{"formula": "Ir3Sn/Ir(111) (ε = +1%, T = 150 °C)", "xc": "RPBE", "lowest exchange energy with the second layer [eV]": 1.68, "CO adsorption energy [eV]": -1.45}
{"formula": "SrYAl6", "sg": "P4/nmm", "xc": "DFT (r2SCAN)", "volume [Å³/atom]": 21.8}
{"formula": "ZnIn2Te2O10", "sg": "P42/mnm, tetragonal", "xc": "HSE06+D3", "volume [Å³/atom]": 11.6}
{"formula": "LiBaBi(10-10) surface", "sg": "P63/mmc, hexagonal", "xc": "HSE06, with the vacuum from r2SCAN+rVV10", "ionisation energy by HSE06 at the most stable face [eV]": 3.06, "electron affinity by HSE06 [eV]": 2.12}